Computed values

the reaction Ru(Me-amd)2(CO)2* → Ru(Me-amd)2(CO)* + CO* on Ru(10-15) precovered with 10.6 B per nm², 1.69 nm² cell, Me-amd: N,N'-dimethylacetamidinate / harmonic transition-state theory on r2SCAN+rVV10//rev-vdW-DF2 (remark: the same calculation in rev-vdW-DF2 missed its lab check on clean surfaces' barriers; the barrier may be far too high, as the path may not begin at the reactant's lowest pose; the saddle has no imaginary mode on a rigid slab; the surface itself rearranges; the search may have missed a lower arrangement of the layer; may be too fast, as any rise to the separated fragments isn't counted) / base-10 logarithm of the reactive sticking coefficient at 300 °C 0.0